Simulation summary

Al(Cu) (site 1 of 2) in Cu3AsS4 in I-42m, tetragonal (site fraction 1/12) was studied in WC, where its density of states within about 0.4 eV of the Fermi level equals 0.302 states/eV per atom.

Within r²SCAN, a neutral Y vacancy in LaYAl2 in Fm-3m (32-atom cell) is found to have a density of states within about 0.4 eV of the Fermi level of 0.460 states/eV per atom.

Within HSE06, In(Au) in AuCu2Zn in I4/mmm, tetragonal (site fraction 1/8) is found to have a density of states within about 0.4 eV of the Fermi level of 0.246 states/eV per atom.

Within r2SCAN+SOC, BaInAs in Pnma is found to have a density of states within about 0.4 eV of the Fermi level of 0.192 states/eV per atom.

Within GGA-PBEsol, Ag(Mg) (site 3 of 3) in Ba2Mg4Sn3Ge in C222, orthorhombic (site fraction 1/12) is found to have a density of states within about 0.4 eV of the Fermi level of 0.333 states/eV per atom.

A neutral Si-on-Tc antisite in TcSi in P213 (32-atom cell) was studied in OFR2, where its density of states within about 0.4 eV of the Fermi level equals 0.630 states/eV per atom.

Sb(As) (next to 1 As) in ordered In0.5Al0.5As in Amm2, orthorhombic (site fraction 1/18) was studied in r²SCAN, where its density of states within about 0.4 eV of the Fermi level equals 0.303 states/eV per atom.

Pb(Cu) (site 2 of 2) in famatinite Cu3SbS4 in I-42m, tetragonal (site fraction 1/12) was studied in LDA, where its density of states within about 0.4 eV of the Fermi level equals 0.369 states/eV per atom.

ZrIr2Ni in P4/mmm was studied in r²SCAN, where its density of states within about 0.4 eV of the Fermi level equals 0.725 states/eV per atom.

Within LDA, CaLaCo4 in F-43m, cubic is found to have a density of states within about 0.4 eV of the Fermi level of 1.423 states/eV per atom, a spin polarisation near the Fermi level of -43.25 % and a largest spin moment on one atom of 0.604 μB.

Co(Fe) (site 4 of 6) in MnFe6Pt3Ni4 in P4mm, tetragonal (16.7% Co doping) was studied in r²SCAN, where its density of states within about 0.4 eV of the Fermi level equals 0.702 states/eV per atom, its spin polarisation near the Fermi level equals -57.41 %, its net spin moment of the cell equals 25.11 μB and its largest spin moment on one atom equals 3.704 μB.

Within SG4, Bi(Pd) (site 3 of 4) in keithconnite (Pd20Te7) (site fraction 1/20) is found to have a density of states within about 0.4 eV of the Fermi level of 0.477 states/eV per atom.

Ti(Hf) in ScHfZr6 in Amm2, orthorhombic (site fraction 1/4) was studied in r²SCAN, where its density of states within about 0.4 eV of the Fermi level equals 0.892 states/eV per atom.

Within HSE06, Sn(In) in TiAl3-type Pd3In (site fraction 1/8) (remark: doubtful: the average over energy may be far from the value at the Fermi level itself, and can even change the other way) is found to have a density of states within about 0.4 eV of the Fermi level of 0.283 states/eV per atom.

Within GGA-PBEsol, V(P)^{0} in NbRhP in Pnma, orthorhombic (cell size N_atoms = 24) is found to have a density of states within about 0.4 eV of the Fermi level of 0.583 states/eV per atom.

Within r2SCAN+SOC, Pt substituting for Sn in CoSn2 in I4/mcm (1 in 16) is found to have a density of states within about 0.4 eV of the Fermi level of 0.614 states/eV per atom.